First-principles data

bare monoclinic HfO2(001), surface Hf atom (bonded to 5 O, and to O of the adsorbate; 0.9 Å below the adsorbate-free surface's top heavy atom) beside reacted acetic acid (split into C2H3O (on Hf and O) and OH (on Hf)), coverage 0.95 per nm² by r2SCAN on r2SCAN+rVV10 geometries (remark: the surface is metastable, as it has a lower form; other products may be lower) → ground-state q_Bader(Hf) 2.64 e, atoms-in-molecules (AIM) charge on Hf with the core vacancy present and its charge counted 2.78 e